{"formula": "Au", "sg": "Fm-3m", "xc": "PBE", "single-crystal elastic constant C44 [GPa]": 26.43, "ν (Hill average)": 0.437, "longitudinal sound speed in the polycrystalline material [km s⁻¹]": 3.008, "aggregate shear-wave velocity VS [km s⁻¹]": 1.007, "elastic-constant Debye temperature TD [K]": 130.3, "measured": "C44 = 41.5 GPa (fcc, single crystal, 298 K, adiabatic), Poisson's ratio = 0.42 (hard drawn), longitudinal speed of sound = 3240 m/s, or 3.24 km/s (293 K, hard drawn), transverse speed of sound = 1200 m/s (293 K, hard-drawn), Debye temperature = 178 K (fcc, 298 K, calorimetric)"}